{"compound": "ScRu2Ga", "space_group": "P4/mmm", "method": "r2SCAN", "bulk elastic modulus [GPa]": 178}
{"compound": "BaCaCo2Fe2O7", "space_group": "P1", "method": "r2SCAN+U", "bulk elastic modulus [GPa]": 102}